Calculated properties

We ran transition-state theory on HSE06-D3(BJ)//r2SCAN+rVV10 on the reaction O-H* + Hf(MeCp)2Me(OMe) → O-Hf(MeCp)2(OMe)* + CH4 (Hf(MeCp)2Me(OMe) = methoxo(methyl)bis(methylcyclopentadienyl)hafnium) at a full inhibitor layer of butylphosphonic acid (bound by BuPO3H2 + OH* → PC4H10O3* + H2O; 3.4 per nm²), less one molecule per cell, on OH-terminated amorphous SiO₂ (4.1 OH nm⁻²) (at a gas pressure of 10 Pa, in a 1.45 nm² simulation cell) (remark: not checked against measurements; a spectator ligand has slipped on or left its metal; one patch of a glass that a learned potential made; the slab has a lower form; with estimated vibrations) and found that its log10 of the net rate per site in s⁻¹ at 150 °C, for this reaction in the absence of competing ones is -10.3, its log10 of the net rate per site in s⁻¹ at 250 °C, for this reaction in the absence of competing ones is -9.1 and its log10 of the net rate per site in s⁻¹ at 350 °C, for this reaction in the absence of competing ones is -8.2.
When gaseous H2O is calculated with PBE0-D3(BJ), the permanent dipole moment is 1.86 D, the orbital energy of the HOMO, ε_HOMO is -9.07 eV, the calculated E_LUMO − E_HOMO is 8.68 eV, the zero-point vibrational energy (ZPVE) is 56.7 kJ mol⁻¹ and the S°(298 K) is 189 J/(mol K).
We ran HSE06-D3(BJ)//r2SCAN+rVV10 on the reaction O-H* + HfCp2Me2 → O-Hf(C5H5)Me2* + CpH (HfCp2Me2 = bis(cyclopentadienyl)dimethylhafnium) at a full inhibitor layer of butanethiol (bound by BuSH + OH* → C4H9S* + H2O; 3.3 per nm²) on amorphous HfO2 with 6.7 OH per nm² (1.19 nm² cell) (remark: not checked against measurements; a surface atom is drawn up, over an unknown barrier; an unconfirmed saddle; one patch of a glass that a learned potential made) and found that its apparent activation energy relative to the separated reactants is 2.09 eV, its barrier height measured from the adsorbed state is 2.84 eV and its ΔE_TS = E_TS(with inhibitor) − E_TS(without inhibitor), best site on each surface is 2.22 eV.
When a carbon monovacancy (V_{C}) in 3C-SiC (space group F4̄3m, cubic) (3C polytype, charge +1, spin 1/2, about Cs symmetry, nucleus: Si with 4 C at 1.88 to 1.89 Å, 3.03 Å from the atom with the most spin, mean of 4 alike) is calculated with HSE06 (remark: the isotropic part lacks core polarization), the ²⁹Si HFC A_xx (principal value of smallest magnitude) is -8.92 MHz, the ²⁹Si principal hyperfine coupling constant (intermediate in magnitude) is -9.22 MHz and the largest-magnitude principal value of the ²⁹Si hyperfine tensor is -13.1 MHz.
We ran DD-r2SCAN on the lithium-vacancy pair (Liᵢ–V_{Si}) in Si (spin state with total moment 3 μB for defect charge 0 and 2 μB for defect charge -1) (remark: the spin is unsure; such values missed their lab check) and found that its structural relaxation energy of the q = 0 state from the atomic positions of the q = -1 state is 0.16 eV, its S_HR in charge state 0, from the geometry of charge state -1 is 10, its ħΩ (charge 0, 0/-1 configuration coordinate) is 15 meV, its structural relaxation energy of the q = -1 state from the atomic positions of the q = 0 state is 0.17 eV, its S_HR in charge state -1, from the geometry of charge state 0 is 9.6 and its ħΩ (charge -1, 0/-1 configuration coordinate) is 18 meV.
We ran rev-vdW-DF2//r2SCAN+rVV10 on the reaction Al* + 3 F* + 2 HCOOH(g) → Al vacancy + AlF(HCOO)2(g) + 2 HF(g) at a top Al atom (originally bonded to 5 F) on amorphous AlF3 (1.39 nm² cell) (remark: r2SCAN+rVV10 missed its lab check on which materials etch; one site of one small amorphous model) and found that its net reaction energy per atom removed is 3.61 eV.
When an O atom (bonded to 2 In and 2 Zn; 3.79 Å from the defect) at interstitial H (charge -1; as a hydroxyl; nearest metals Zn at 2.4 Å, Zn at 2.5 Å, In at 2.7 Å, Zn at 2.9 Å and Zn at 3.3 Å) in amorphous In-Ga-Zn oxide (In:Ga:Zn = 5:1:6) is calculated with HSE06 on r2SCAN geometries (remark: such values missed their lab check; a learned potential made the glass; it may ionize in a larger cell; metals trap two of the electrons, and in HSE06 such forms are almost never as stable as charge +1), the C_Q (e²qQ/h) of ¹⁷O is -1.67 MHz.
We ran HSE06 ΔSCF on r2SCAN+rVV10 geometries on a Zr atom (in Cl2H2NZr; bonded to N and 2 Cl, and to 4 N of the surface) of the adsorbed product of the step N-ZrCl3* + NH3 → N-ZrCl2(NH2)* + HCl (earlier: ZrCl4 binds at N-H and loses Cl as HCl) on (0001) face of beta-Si₃N₄ bearing 6.0 NH₂ and 6.0 NH species per square nanometre (adsorption density 0.67 nm⁻²) (remark: its lab check passed, but had no case like this; its calibration, in a metal, may not carry over; the product may have lower forms; less sure for a transition metal in a compound) and found that its Zr 3d5/2 binding energy (referenced to the vacuum level of the adsorbate-free surface, calibrated to one measured line) is 184.95 eV.
We ran HSE06 on r2SCAN geometries on an O atom (bonded to 4 In; 2.67 Å from the defect) at interstitial H (charge -1; as H on metal; nearest metals In at 1.9 Å, In at 2.1 Å, In at 2.9 Å, In at 3.2 Å and In at 3.7 Å) in a-InGaZnO (In:Ga:Zn = 3:1:1) (remark: such values missed their lab check; a learned potential made the glass; usually not the lowest form at this charge; includes a lasting rearrangement of the glass) and found that its C_Q (e²qQ/h) of ¹⁷O is -1.10 MHz.
We ran HSE06-D3(BJ)//r2SCAN+rVV10 on the reaction Si2H6(g) → Si2H5* + H* (dissociative adsorption; Si2H5 goes to the Sn atom and H to the Ge atom) at neighbouring atoms of two dimers in one row (bare Ge and bare Sn) on clean Ge(001)-(2×1) (periodic surface cell, 2.56 nm²) (remark: not checked against measurements) and found that its E_ads of the unreacted molecule (negative = bound) is -0.76 eV and its ΔE_rxn from the separated reactants to the product is -1.24 eV.
We ran a collision-limit estimate on ωB97M-V//PBE0-D3(BJ) with Lindemann falloff on the gas-phase reaction cyclo[CH(SiI3)CHCHCHCH] → cyclo[CH(SiI2)CHCHCHCH] + I (remark: not checked against measurements) and found that its log k upper limit (base 10, k in s⁻¹) at 300 °C and 100 Pa N₂ is -8.7.
We ran r²SCAN on an O atom (bonded to 2 Ga and 2 Zn at 1.96 to 2.07 Å) in amorphous InGaZnO4 of low density (5.24 g/cm³) (defect-free, quenched sample 6) (remark: such values missed their lab check; a learned potential made the glass) and found that its C_Q (e²qQ/h) of ¹⁷O is 1.77 MHz and its EFG asymmetry parameter η is 0.72.
When chlorine at an interstitial site (Clᵢ) in RhAl (space group Pm3̄m, cubic) (in equilibrium with Cl₂ at 1 bar, compound phases excluded) is calculated with PBEsol on rescaled r2SCAN geometries (remark: not checked against measurements; the small cell strains the interstitial, raising its energy), the base-10 logarithm of the solid solubility of chlorine at 100 °C in atoms per matrix atom is -95.0, the base-10 logarithm of the solid solubility of chlorine at 400 °C in atoms per matrix atom is -54.5 and the base-10 logarithm of the solid solubility of chlorine at 800 °C in atoms per matrix atom is -35.7.
When a surface Al atom (bonded to 3 N, and to O of the adsorbate; 0.1 Å above the adsorbate-free surface's top heavy atom) beside intact adsorbed CO2 on bare AlN (101̄0) substrate (adsorption density 1.08 nm⁻²) is calculated with r2SCAN ΔSCF on r2SCAN+rVV10 geometries (remark: its lab check passed, but had no case like this; its calibration, in a metal, may not carry over), the Al 2p3/2 binding energy (referenced to the vacuum level of the adsorbate-free surface, calibrated to one measured line) is 78.41 eV.
We ran RPBE ΔSCF on r2SCAN+rVV10 geometries on an N atom (in C10H31N5Ta, which has no bond to the surface; bonded to 2 C and Ta; N-C 1.45 Å, N-Ta 1.99 Å; one of 3 alike) of reacted Ta(NMe2)5 (turned into C10H31N5Ta (with H from the slab, with no bond to the surface)) on Ru(0001), with a full layer of H in fcc hollows (coverage 0.99 per nm²) (remark: its lab check passed, but had no case like this; other products may be lower; the hole is probably overscreened in this small cell; a charge-transfer final state, so the main line may lie higher) and found that its N 1s binding energy (referenced to the Fermi level, calibrated to one measured line) is 399.89 eV.
When rutile-type TiO₂ with 1 Al on the Ti sublattice and 1 F on the O sublattice per 8-formula-unit cell (most stable candidate in the search, 0% biaxially strained (001) layer with monoclinic Cm symmetry) is calculated with HSE06 on r2SCAN+rVV10 geometries (remark: not checked against measurements), the calculated band gap E_g is 3.65 eV.